Computed values

compound & symmetry & case & method & remark & result \\
\hline
Si_Al defect 2.1 Å beneath the Al/Ni-terminated (110) surface of NiAl & - & - & rev-vdW-DF2 & - & vertical position of Si above the clean surface's outermost atoms -2.14 angstrom; distance of Si from the ideal lattice position 0.02 angstrom; nearest Si–Ni separation 2.32 angstrom; Bader effective charge of Si 0.33 e; largest atomic displacement in the host lattice 0.10 angstrom \\
zincblende zinc(II) selenide & No. 216 & substitutional hafnium on the zinc site, chemical potentials referenced to the elemental phases & hybrid DFT (HSE06) & a hybrid suits this metal reservoir poorly; not checked against measurements & ΔHf (EF = E_VBM + Eg/2) 0.19 eV; equilibrium charge state for a mid-gap Fermi level 2 e; defect formation energy ΔHD,q (q = +2, EF = EV) -2.23 eV; defect formation energy ΔHD,q (q = +1, EF = EV) -0.47 eV \\
RhF4 adsorbed on Rh(111) & - & - & detailed balance with unit sticking on RPBE//rev-vdW-DF2 & the same calculation in rev-vdW-DF2 missed its lab check on binding energies & lg(k_des/s⁻¹) at T = 200 °C -8.1; lg(k_des/s⁻¹) at T = 300 °C -3.7; lg(k_des/s⁻¹) at T = 400 °C -0.6 \\
reaction CN* → C* + N* on Si-terminated tetragonal WSi2(112) & - & - & harmonic transition-state theory on RPBE//rev-vdW-DF2 & a much lower path may exist & log10 of the forward rate coefficient in s⁻¹ at 200 °C -16.3; log10 of the forward rate coefficient in s⁻¹ at 300 °C -11.5; log10 of the forward rate coefficient in s⁻¹ at 400 °C -8.2 \\
gas-phase oxidative addition MoHCp(CO)2 + NH3 → MoH2(NH2)Cp(CO)2 & - & - & transition-state theory with Eckart tunneling on ωB97M-V//ωB97X-D3(BJ) & this method missed its lab check on rates; may be far slower at low pressure; the pair may be trapped as a complex & log₁₀[k∞(100 °C)/(cm³ molec⁻¹ s⁻¹)] -17.9; log₁₀[k∞(200 °C)/(cm³ molec⁻¹ s⁻¹)] -17.1; log₁₀[k∞(300 °C)/(cm³ molec⁻¹ s⁻¹)] -16.4; log₁₀[k∞(400 °C)/(cm³ molec⁻¹ s⁻¹)] -15.9 \\
amorphous TiO2 surface with an OH density of 4.1 nm⁻² & - & reaction O-H* + Ru(EtCp)(NC4H4) → O-Ru(EtCp)* + pyrrole (Ru(EtCp)(NC4H4) = (ethylcyclopentadienyl)(pyrrolyl)ruthenium), A = 1.46 nm² per cell & r2SCAN+rVV10 & not checked against measurements; one patch of a glass that a learned potential made & energy of the adsorbed products relative to the separated reactants -1.44 eV; reaction energy including product desorption, relative to the separated reactants -0.42 eV; ΔE, separated reactants → separated products, annealed surface -0.59 eV; by-product desorption energy 1.02 eV \\
clean Mo(110) & - & reaction MoO2Cl2 → MoO2Cl2* (between the inhibitors) at a full inhibitor layer of butanoic acid (bound by nPrCOOH → C4H7O* + O* + ½ H2; 3.9 per nm²), cell footprint 1.54 nm², gas pressure set to 10 Pa & transition-state theory on rev-vdW-DF2//r2SCAN+rVV10 & not checked against measurements; a lower path may exist; from a constrained structure, not a true saddle; the inhibitors move aside, over an unknown barrier; the top may be a constrained point on the way into the layer; with estimated vibrations & log10 of the surface reaction rate constant relative to the adsorbed state, k in s⁻¹, T = 400 °C 7.8 \\
amorphous In-Ga-O with In:Ga = 3:1 & - & O atom (bonded to 2 In and 2 Ga; to 2 In and 1 Ga without the defect; 2.51 Å from the defect) at an O vacancy holding two H (charge 0; as two H on metals; the missing O was bonded to 1 In and 2 Ga; nearest metals Ga at 1.9 Å, Ga at 2.0 Å, In at 2.3 Å, In at 3.2 Å and Ga at 3.2 Å) & HSE06 on r2SCAN geometries & such values missed their lab check; a learned potential made the glass & nuclear quadrupole coupling constant C_Q of ¹⁷O 3.00 MHz \\
N at the symmetric [1-210] tilt grain boundary with (10-11) boundary plane in hcp Ru & - & ground-state interstitial site, Γ = 1/0.66 atoms/nm² & DFT (r2SCAN) & this method missed its lab check & E_seg relative to an interstitial site in bulk Ru (negative if bound) -0.69 eV \\
hydrolytic Si–N scission mediated by aqueous H3PO4 in a Si(NH2)3-NHSiF3 cluster representing silicon nitride & - & plus 3 explicit H2O, etchant conc. 1 M, proceeding associatively & r2SCAN-D4/SMD//B3LYP-D4 & this method missed its lab check & reactant-complex free energy at 25 °C, referenced to the free reactants -10.4 kJ mol⁻¹; ΔG‡(TS1) vs. separated reactants (Si–O formation, 25 °C) 9.7 kJ mol⁻¹; Gibbs free energy of the first intermediate (adduct) relative to the separated reactants at 25 °C -18.6 kJ mol⁻¹; relative Gibbs energy of the adduct INT2 (25 °C, separated reactants as zero) -21.6 kJ mol⁻¹; G(INT3, adduct) − G(separated reactants) at 25 °C -53.9 kJ mol⁻¹; Gibbs free energy of the fourth intermediate (adduct) relative to the separated reactants at 25 °C -14.4 kJ mol⁻¹ \\
wurtzite-type GaN with zinc substituted on 33.3% and tantalum on 16.7% of the cation sites & - & zero pressure, one Ga24Zn16Ta8N48 SQS & r2SCAN+rVV10 & - & Q_Bader(Ga), mean 1.66 e; Q_Bader(Ta), mean 2.49 e; Q_Bader(Zn), mean 1.12 e; Q_Bader(N), mean -1.62 e \\
OOH on the (111) surface of iridium & - & - & rev-vdW-DF2 & some starts fell apart, so it may be short-lived & net QTAIM charge on the adsorbate -0.40 e; Δφ on adsorption at 1.03 nm² per adsorbate -0.49 eV; harmonic ν_max of the adsorbate 3547 cm⁻¹ \\
diamond cubic silicon & No. 227 & manganese interstitial, overall spin moment 5 μB when the defect charge is +2, 4 μB when it is +1 & HISS & the carrier changes its orbital on the way; from an extrapolated curve; such barriers missed their lab check, and real ones can be far lower & classical e⁻ capture barrier (CCD curve crossing, q_initial = +2) 1.29 eV \\
the reaction CH2NH* → CH2N* + H* on N-terminated ε-TaN(10-11) & - & - & optB88-vdW//rev-vdW-DF2 & the same calculation in rev-vdW-DF2 missed its lab check & activation energy from the adsorbed reactant 1.55 eV; TS energy vs. gas-phase reactant -1.77 eV \\
cobalt & No. 194 & Ru_Co at a basal <a>-type edge dislocation, b = 1/3⟨11-20⟩, line direction ⟨1-100⟩, slip plane (0001), one defect per 8.7 Å of dislocation line & RPBE & - & Ru nearest-neighbour distance in bulk 2.54 angstrom; Löwdin atomic charge on Ru (bulk) -0.21 e; Hirshfeld-projected atomic moment of ruthenium at a bulk site, away from the dislocation 0.49 μ_B \\
otherwise clean Si(001)-2×1 in which one C atom sits in the nearest like top site that has no bond to the site & - & reaction SiH2* → SiH* + H* (decomposition of an adsorbed fragment; the group's H moves to a surface Si atom that is bonded to its site) bridging neighbouring atoms of two dimers in one row (Si and Si), A = 2.36 nm² per surface cell & r2SCAN+rVV10 & not checked against measurements & ΔEr to the product at the lowest-energy site found -0.50 eV \\